AuScH4 [Cmmm]
functional: PBE+D3(BJ)
electronic density of states near the Fermi level (within about 0.2 eV): 0.129 states/eV per atom

AlB2-type erbium disilicide, under uniaxial strain of -1% in the [0001] direction
functional: DFT (PBEsol)
remark: doubtful
electronic density of states near the Fermi level (within about 0.2 eV): 2.123 states/eV per atom
average band velocity magnitude at E_F: 1.018 10⁵ m/s
strain energy per atom: 0.023 meV per atom

indium (In) [Im-3m]
functional: r²SCAN+D3(BJ)
electronic density of states near the Fermi level (within about 0.2 eV): 0.449 states/eV per atom
average band velocity magnitude at E_F: 15.85 10⁵ m/s
C11: 38.85 GPa
C12: 46.61 GPa
C44: 7.22 GPa

Co2Ni [P-3m1]
functional: DFT (PBEsol)
electronic density of states near the Fermi level (within about 0.2 eV): 0.930 states/eV per atom
average band velocity magnitude at E_F: 3.391 10⁵ m/s
electron spin polarization in an energy window around E_F: -67.60 %
max. atomic spin moment m_s: 1.693 μ_B

NbReTe4 [P-6m2]
functional: DFT (PBE)
electronic density of states near the Fermi level (within about 0.2 eV): 0.811 states/eV per atom

PtCu2Al [P2/m]
functional: WC
electronic density of states near the Fermi level (within about 0.2 eV): 0.347 states/eV per atom
average band velocity magnitude at E_F: 6.431 10⁵ m/s

Ag4CuAl5 [P-6m2]
functional: r2SCAN meta-GGA
electronic density of states near the Fermi level (within about 0.2 eV): 0.237 states/eV per atom

Ga3N2Sb [P3m1], (0001) biaxial strain, ε = +2.25%
functional: rev-vdW-DF2
remark: doubtful: the k-mesh, or the interpolation on it, may be too coarse
electronic density of states near the Fermi level (within about 0.2 eV): 0.194 states/eV per atom

Sn3Ge2 [P4/mbm]
functional: revTPSS
electronic density of states near the Fermi level (within about 0.2 eV): 0.477 states/eV per atom

B20 MnSi [P213], +1.2% uniaxial strain along [110]
functional: DFT-LDA
electronic density of states near the Fermi level (within about 0.2 eV): 0.661 states/eV per atom
electron spin polarization in an energy window around E_F: -42.14 %
max. atomic spin moment m_s: 1.094 μ_B
experiment: unstrained MnSi (B20, P213): ordered moment = 0.4 μB (for Mn, approximate, helical ordered state)

NaLiMo2O4 [C2/m], (100) biaxial strain, ε = +1.6%
functional: DFT-LDA
electronic density of states near the Fermi level (within about 0.2 eV): 0.120 states/eV per atom

rock-salt VC [Fm-3m]
functional: DFT (PBE)
electronic density of states near the Fermi level (within about 0.2 eV): 0.578 states/eV per atom
average band velocity magnitude at E_F: 4.577 10⁵ m/s
shear modulus (VRH average): 210.7 GPa
polycrystalline Young's modulus (Hill): 515.0 GPa
C11: 645.0 GPa
C12: 141.1 GPa
experiment: shear modulus = 157 GPa (298 K), Young's modulus = 434 GPa (297 K)

theta-TaN [P-6m2]
functional: r2SCAN meta-GGA
electronic density of states near the Fermi level (within about 0.2 eV): 0.028 states/eV per atom
shear modulus (VRH average): 258.7 GPa
polycrystalline Young's modulus (Hill): 626.5 GPa
C11: 680.9 GPa
C12: 213.1 GPa
C13: 150.8 GPa
experiment: TaN (hcp): Young's modulus = 575.6 GPa

NbSnS4 [Cmmm]
functional: SCAN
electronic density of states near the Fermi level (within about 0.2 eV): 0.292 states/eV per atom

B1 tantalum carbide
functional: DFT (PBEsol)
electronic density of states near the Fermi level (within about 0.2 eV): 0.311 states/eV per atom
average band velocity magnitude at E_F: 9.656 10⁵ m/s
shear modulus (VRH average): 232.3 GPa
polycrystalline Young's modulus (Hill): 569.3 GPa
C11: 783.2 GPa
C12: 127.2 GPa
experiment: shear modulus = 220 GPa (B1, 300 K), Young's modulus = 550 GPa, C11 = 550 GPa (B1, single crystal, neutron data), C12 = 150 GPa (B1, single crystal, neutron data)

TaMoSSe3 [P3m1]
functional: rSCAN
electronic density of states near the Fermi level (within about 0.2 eV): 0.411 states/eV per atom